| compound | space group | case | method | remark | result |
|---|---|---|---|---|---|
| trigonal CrZrTiN$_3$ | #156 | - | DFT-PBE | - | DOS within ~0.4 eV of E$_F$ 0.341 states/eV per atom; largest on-site spin moment 1.998 μB |
| trigonal In$_9$ScLu$_2$ | #164 | - | WC | - | DOS within ~0.4 eV of E$_F$ 0.438 states/eV per atom |
| orthorhombic Ni$_2$MgP | #62 | +1% [001] uniaxial strain, lateral dimensions fixed | DFT (r2SCAN) | - | DOS within ~0.4 eV of E$_F$ 0.364 states/eV per atom |
| monoclinic Ga$_4$O$_3$ | #11 | - | PBE+D3(BJ) | - | DOS within ~0.4 eV of E$_F$ 0.108 states/eV per atom |
| orthorhombic IrRu$_2$HfO$_8$ | #47 | +1.5% isotropic strain within the (100) plane | DFT-PBEsol | - | DOS within ~0.4 eV of E$_F$ 0.596 states/eV per atom |
| monoclinic NbTaTi$_2$Si$_8$ | #8 | under uniaxial strain of +1% in the [001] direction | optB88-vdW | - | DOS within ~0.4 eV of E$_F$ 0.401 states/eV per atom |
| CuCr2S2Te2 | Cm | -1.5% biaxial strain in the (100) plane | DFT-PBEsol | - | DOS within ~0.4 eV of E$_F$ 0.347 states/eV per atom; spin polarization near the Fermi level 36.41 %; largest on-site spin moment 2.803 μB; elastic strain energy 3.408 meV/atom; average of the two in-plane principal stresses (tension taken as positive) -1.798 GPa |
| trigonal Ir$_6$Fe$_3$GeSi$_2$ | #164 | - | AM05 | - | DOS within ~0.4 eV of E$_F$ 0.928 states/eV per atom; spin polarization near the Fermi level -47.36 %; largest on-site spin moment 2.850 μB |
| SnSi4C | Cm | -2.25% biaxial strain in the (010) plane, other dimensions held | DFT-PBEsol | doubtful | DOS within ~0.4 eV of E$_F$ 0.108 states/eV per atom |
| monoclinic Zr$_8$C$_3$N$_5$ | #12 | C2/m-type order, 29% pairs of dissimilar atoms | DFT-PBEsol | - | DOS within ~0.4 eV of E$_F$ 0.277 states/eV per atom; energy difference ΔE with respect to the Cm ordered configuration 9.698 meV/atom |
| hexagonal Pb$_3$Pd$_8$Si | #187 | - | WC | - | DOS within ~0.4 eV of E$_F$ 0.485 states/eV per atom |
| CoAl2 | P-3m1 | spins alternating (0001) planes | DFT (LDA) | - | DOS within ~0.4 eV of E$_F$ 0.665 states/eV per atom; largest on-site spin moment 0.000 μB; energy relative to the ferromagnetically initialized state 1.15 meV per Co atom |
| orthorhombic NbZr$_2$HfO$_8$ | #25 | under uniaxial strain of +0.8% in the [001] direction | DFT-PBEsol | doubtful | DOS within ~0.4 eV of E$_F$ 0.259 states/eV per atom |
| cubic NiTi$_3$Si$_8$ | #221 | lattice fixed to that of Co$_3$NiSi$_8$ | DFT-PBEsol | - | DOS within ~0.4 eV of E$_F$ 0.573 states/eV per atom |
| monoclinic Ti$_3$CN$_2$ | #12 | ordered, space group C2/m | DFT-PBE | - | DOS within ~0.4 eV of E$_F$ 0.348 states/eV per atom |
| trigonal TaW$_3$S$_4$Se$_4$ | #156 | - | PBE+D3(BJ) | - | DOS within ~0.4 eV of E$_F$ 0.194 states/eV per atom |
| tetragonal Nb$_3$P | #121 | external pressure of 5 GPa | DFT-PBEsol | doubtful: the average over energy may be far from the value at the Fermi level itself, and can even change the other way | DOS within ~0.4 eV of E$_F$ 0.824 states/eV per atom |
| orthorhombic InMo$_2$Zr$_2$Te$_8$ | #44 | +1% biaxial (001) strain at constant perpendicular cell length | DFT-PBEsol | - | DOS within ~0.4 eV of E$_F$ 0.377 states/eV per atom; largest on-site spin moment 0.001 μB |
| hexagonal V$_3$Na$_2$S$_6$Te | #189 | - | rev-vdW-DF2 | - | DOS within ~0.4 eV of E$_F$ 0.428 states/eV per atom |
| orthorhombic Al$_6$Co$_2$RhRu$_3$ | #65 | +1.6% isotropic strain within the (001) plane | BLYP | - | DOS within ~0.4 eV of E$_F$ 0.585 states/eV per atom |
| orthorhombic MoTiP | #31 | +2.4% isotropic strain within the (001) plane | WC | - | DOS within ~0.4 eV of E$_F$ 0.597 states/eV per atom |
| monoclinic Ta$_3$Hf$_3$BC$_5$ | #8 | +0.8% isotropic strain within the (001) plane | DFT-PBE | - | DOS within ~0.4 eV of E$_F$ 0.265 states/eV per atom |
| cubic Mn$_2$ZnSe$_4$ | #227 | - | DFT-PBE | - | DOS within ~0.4 eV of E$_F$ 0.443 states/eV per atom; spin polarization near the Fermi level 61.29 %; largest on-site spin moment 3.773 μB |
| monoclinic Mo$_3$NbSe$_8$ | #6 | - | PBE+D3(BJ) | - | DOS within ~0.4 eV of E$_F$ 0.350 states/eV per atom |